Computed values

With PBE0-D3(BJ)//ωB97M-V, we obtain for the gas-phase reaction AlCl3 + H2S → AlCl2(SH) + HCl (remark: not checked against measurements; the saddle lies below the separated products; the barrier from the reactants' complex may be much higher) an enthalpy of activation, ΔH‡, at T = 298 K for a single step, with separated reactants as the zero of enthalpy of -6.3 kJ/mol.

With RPBE//r2SCAN+rVV10, we obtain for the reaction Ru(dmbd)(CO)3 → RuC9H10O3* (in which its C bonds to the surface's N; Ru(dmbd)(CO)3 = tricarbonyl(2,3-dimethylbutadiene)ruthenium) on bare (100) face of TiN (simulation cell cross-section 1.16 nm²) (remark: not checked against measurements) a ΔE_r for forming the adsorbed products from the non-interacting reactants of 0.97 eV.

Calculations on S at the Σ5 (210)[001] symmetric tilt grain boundary in fcc Cu (one solute atom per 0.86 nm²) with RPBE (remark: the same calculation in r2SCAN missed its lab check) yield a min E_seg vs. substitutional solute in bulk Cu (E_seg < 0: segregation favored) of -0.97 eV.

With rev-vdW-DF2, we obtain for BH2Cl* on Ir(111) a ΔE_ZPE upon adsorption of -0.01 eV, a net atoms-in-molecules (AIM) charge of the adsorbate of -0.02 e, an adsorption-induced work function change at a coverage of one adsorbate per 1.03 nm² of -0.19 eV and a wavenumber of the stiffest harmonic adsorbate mode of 2498 cm^-1.

Calculations on the gas-phase dissociative electron attachment e⁻ + SiBr(OMe)3 → SiBr(OMe)2⁻ + OCH3 with PBE0-D3(BJ)//ωB97X-D3(BJ) (remark: not checked against measurements) yield a thermochemical reaction threshold ΔE(0 K) of 2.81 eV.

With r2SCAN ΔSCF on r2SCAN+rVV10 geometries, we obtain for a Si atom (in SiH3; bonded to 3 H, and to Si of the surface) of reacted Si2H6 (split into SiH3 (on Si) and H4OSi (with OH from the slab, with no bond to the surface)) on Si(100)-2×1 surface saturated with H–Si–Si–OH dimers, all oriented the same way within a row (adsorbed at an areal density of 0.85/nm²) (remark: not checked against measurements; other products may be lower) a Si 2p3/2 binding energy shift relative to Si bonded to 3 H and Si in gas-phase Si2H6 of -1.99 eV, an initial-state Si 2p3/2 binding energy shift with respect to Si bound to 3 H and another Si in gaseous Si2H6 of -0.01 eV and a Si 2p3/2 BE shift due to final-state effects (ref. Si bound to 3 H and Si in Si2H6 vapour) of -1.98 eV.

Calculations on a Ge dangling bond (backed by two Si and one Ge) near the interface of SiO2 on relaxed Si0.25Ge0.75(001) (1.4 Å into the Si0.25Ge0.75 from interface 1, total charge 0, reaction: Ge• + H2O → Ge-OH + H) with RPBE (remark: one path at one site in one model; the released atom ends up bonded, not free; not checked against measurements) yield an initial-state energy relative to the isolated neutral dangling bond and gas-phase H2O of 0.65 eV, a relative energy of the transition state (zero: separated neutral dangling bond and H2O gas molecule) of 2.00 eV and an energy change from the isolated neutral dangling bond and gaseous H2O to the final state of 1.20 eV.

Calculations on an O atom (bonded to 2 In and 2 Zn; 2.72 Å from the defect) at interstitial H (charge -1; as H on metal; nearest metals Zn at 1.6 Å, Zn at 1.7 Å, Zn at 2.9 Å, Zn at 3.1 Å and In at 3.3 Å) in amorphous InGaZnO4 of low density (5.53 g/cm³) with r2SCAN (remark: such values missed their lab check; a learned potential made the glass; usually not the lowest form at this charge) yield a C_Q (e²qQ/h) of ¹⁷O of -2.39 MHz and an asymmetry parameter of the nuclear quadrupole interaction of 0.63.

With scalar-relativistic LDA, we obtain for an isolated pair of neutral N and Hg atoms (lowest electronic state found, classical scattering by the repulsive part of the potential, by centre-of-mass energy) (remark: not checked against measurements) a transport cross section at 100 eV of 2.95 Å², a transport cross section at 300 eV of 1.79 Å², a transport cross section at 1000 eV of 0.923 Å² and a transport cross section at 3000 eV of 0.439 Å².

With HSE06 band edges on the r2SCAN+rVV10 line-up, we obtain for a P4mm PbTiO3(001) slab between two SrO-terminated SrRuO3(001) electrodes held at the same potential (17 cation layers, TiO2-terminated, -2% biaxial strain, cubic perovskite SrRuO3 strained to match the film, abrupt interfaces, single domain) (remark: this method missed its lab check; sensitive to spin; carriers spilled into the film in r2SCAN+rVV10, so barriers and fields reflect a pinned band edge, not the interface) an n-type Schottky barrier with polarisation pointing away from the interface of 2.35 eV, a φ_Bn at the interface where P points from the film into the electrode of 0.01 eV, a hole Schottky barrier height with polarization pointing away from the interface of 0.53 eV and a φ_Bp at the interface where P points from the film into the electrode of 2.87 eV.

With rev-vdW-DF2, we obtain for CH2CCHCCH on Ni/Si-terminated NiSi(111) (remark: this method missed its lab check) an adsorption energy ΔE_ads (exothermic negative) of -4.38 eV and a formation energy with CH4(g) and H2(g) as reference states of 4.99 eV.

With HSE06, we obtain for chromium substituting for silicon (CrSi) in α-quartz SiO2 [P3221, #154] (charge -2, spin 2, about C2 symmetry, nucleus: Si with 4 O at 1.56 to 1.65 Å, 3.11 Å from the atom with the most spin, mean of 2 alike) (remark: the isotropic part lacks core polarization) a ²⁹Si HFC A_xx (principal value of smallest magnitude) of -0.13 MHz, a ²⁹Si principal hyperfine coupling constant (intermediate in magnitude) of 0.17 MHz and a largest-magnitude principal value of the ²⁹Si hyperfine tensor of -1.58 MHz.

Calculations on a C atom (in C5HF6O2; bonded to 3 F and C; one of 2 alike) of reacted hexafluoroacetylacetone (enol) (split into C5HF6O2 (on Ti) and H (on O)) on bare (101) surface of anatase TiO2 (adsorbed at an areal density of 0.86/nm²) with r2SCAN+rVV10 (remark: other products may be lower) yield a length of the shortest carbon–fluorine bond of 1.33 Å, a distance from C to its farthest bonded F neighbor of 1.35 Å, a carbon–carbon bond length of 1.55 Å and a vertical distance above the highest heavy atom of the adsorbate-free surface of 3.1 Å.

With HSE06, we obtain for a near-interfacial N-centered dangling bond (back-bond atoms: 2 Si) in a nitrided-SiO2-on-Si(110) structure (d_int = 0.2 Å (in Si, from interface #2)) (remark: one site in one model; one charge is only metastable; the defect moves or rebonds away from this site; this method failed its lab check; includes rebonding) a vertical trap level E_T − E_V(Si) for charge -1 → 0 of -0.05 eV and a configuration-coordinate difference ΔQ between the 0 and -1 charge states of 10.3 amu^½ Å.

With r2SCAN-D4/SMD//B3LYP-D4, we obtain for the wet-etch step in which HF in water breaks the Ge-O bond of the GeO2 cluster model GeCl2(OH)-OGeH3 (plus 3 explicit H2O, etchant conc. 1 M, proceeding associatively) (remark: this method missed its lab check) a G(reactant complex) − G(separated reactants) at 25 °C of 14.1 kJ/mol, a Gibbs activation energy ΔG‡ of TS1 measured from the separate reactants (2 H transfers with formation of the Ge-F bond, 25 °C) of 26.7 kJ/mol, a Gibbs energy change from the separated reactants to the first intermediate (adduct) at 25 °C of 8.5 kJ/mol, a Gibbs energy ΔG of transition state 2 (transfer of hydrogen) relative to the infinitely separated reactants at 25 °C of 11.7 kJ/mol, a G_rel of intermediate 2 (adduct, 25 °C, reference: reactants at infinite separation) of 17.4 kJ/mol and a G(product complex) − G(separated reactants) at 25 °C of 7.6 kJ/mol.

With ωB97M-V//ωB97X-D3(BJ), we obtain for the gas-phase dissociative electron attachment e⁻ + MgCl(OtBu) → MgCl⁻ + OtBu (remark: not checked against measurements) a thermochemical reaction threshold ΔE(0 K) of 2.53 eV.